DFT results

| compound | symmetry | system | experimental value | theory | remark | result |
|---|---|---|---|---|---|---|
| FrKNaSb | P$\bar{3}$m1, No. 164 | - | - | GGA-PBEsol | doubtful | directionally averaged hole effective mass (harmonic mean) 0.789 m0 |
| moissanite-6H (SiC) | - | applied [11$\bar{2}$0]–[1$\bar{1}$00] shear of +1.8% | SiC (6H, P63mc): hole mass 1 m_e (p-type, Hall measurements) | TM | - | directionally averaged hole effective mass (harmonic mean) 0.705 m0; total energy per atom referenced to zero strain 1.980 meV atom⁻¹; stress in shear 3.440 GPa |
| NaInBiH | P6$_3$mc, No. 186 | - | - | r²SCAN | - | directionally averaged hole effective mass (harmonic mean) 0.102 m0 |
| Cd1 Ge1 Se4 Sr1 | Ama2, No. 40 | - | - | GLLB-SC | - | directionally averaged hole effective mass (harmonic mean) 0.756 m0 |
| tetradymite-type Bi$_2$Se$_2$Te | - | - | - | mBJ | - | directionally averaged hole effective mass (harmonic mean) 0.503 m0; median ħω of optical transitions 2.644 eV |
| Zn3HgSe2Te2 | Amm2 | - | - | r²SCAN | - | directionally averaged hole effective mass (harmonic mean) 0.188 m0; median ħω of optical transitions 4.665 eV |
| scheelite-type ZrGeO$_4$ | - | applied [100]–[001] shear of +6.75% | - | GGA-PBEsol | doubtful | directionally averaged hole effective mass (harmonic mean) 1.269 m0 |
| As4TeO7 | P-1 | - | - | r²SCAN+D3(BJ) | - | directionally averaged hole effective mass (harmonic mean) 1.999 m0 |
| N | C2/c, No. 15 | pressure: 4 GPa | - | r²SCAN+D3(BJ) | - | directionally averaged hole effective mass (harmonic mean) 3.198 m0 |
| CsNbI$_5$Cl | P1, No. 1 | - | - | mTASK | doubtful | directionally averaged hole effective mass (harmonic mean) 0.804 m0 |
| ZnMn$_2$TiO$_6$ | R3, No. 146 | (0001) in-plane biaxial strain of +0.75% | - | r²SCAN | doubtful | directionally averaged hole effective mass (harmonic mean) 3.104 m0 |
| GePtS$_3$Se | Pm, No. 6 | - | - | rev-vdW-DF2 | - | directionally averaged hole effective mass (harmonic mean) 0.537 m0; G$_H$ 29.14 GPa; VRH-averaged elastic modulus E 71.44 GPa; Poisson's ratio (Hill) 0.226 |
| CsCl-type CsBr | Pm$\bar{3}$m, No. 221 | (110) in-plane biaxial strain of -0.8% | - | HSE | doubtful | directionally averaged hole effective mass (harmonic mean) 1.298 m0 |
| LiTiRhGe | F$\bar{4}$3m, No. 216 | in the LiHfRhGe lattice | - | r²SCAN | - | directionally averaged hole effective mass (harmonic mean) 0.856 m0; G$_H$ 56.07 GPa; VRH-averaged elastic modulus E 141.9 GPa; elastic constant C$_{11}$ 141.2 GPa; elastic constant C$_{12}$ 80.57 GPa |
| MgY$_2$O$_4$ | Cmce, No. 64 | - | - | vdW-DF3-opt2 | doubtful | directionally averaged hole effective mass (harmonic mean) 1.783 m0 |
| Cs2InH5 | P4/mmm | +1% uniaxial strain along [110] | - | GGA-PBEsol | - | directionally averaged hole effective mass (harmonic mean) 0.667 m0; total energy per atom referenced to zero strain 0.042 meV atom⁻¹; uniaxial stress (tension positive) 0.158 GPa |
| Ga$_6$PAs$_5$ | C2, No. 5 | - | - | MVS | - | directionally averaged hole effective mass (harmonic mean) 0.215 m0 |
| Mn$_3$Al$_3$SiGe$_2$ | Aem2, No. 39 | - | - | r²SCAN | doubtful | directionally averaged hole effective mass (harmonic mean) 1.032 m0 |
| Ba$_2$Lu$_2$O$_5$ | P4/mmm, No. 123 | - | - | SOGGA | - | directionally averaged hole effective mass (harmonic mean) 1.521 m0; G$_H$ 26.93 GPa; VRH-averaged elastic modulus E 74.41 GPa; elastic constant C$_{11}$ 152.5 GPa; elastic constant C$_{12}$ 146.8 GPa |
| NbSI$_2$ | C2, No. 5 | - | - | r²SCAN+D3(BJ) | doubtful | directionally averaged hole effective mass (harmonic mean) 5.523 m0 |
| CaTiBr5 | C2/c | - | - | HSE | doubtful | directionally averaged hole effective mass (harmonic mean) 4.961 m0 |
| C$_2$H$_6$N$_{10}$O$_2$ | P$\bar{1}$, No. 2 | - | - | HSEsol | doubtful | directionally averaged hole effective mass (harmonic mean) 3.943 m0 |
| Ca$_3$Se$_2$S | Pm, No. 6 | - | - | GGA-PBEsol | - | directionally averaged hole effective mass (harmonic mean) 0.506 m0 |
| CsICl6 | R-3 | - | - | PBEsol+D3(BJ) | - | directionally averaged hole effective mass (harmonic mean) 2.038 m0; median ħω of optical transitions 4.481 eV |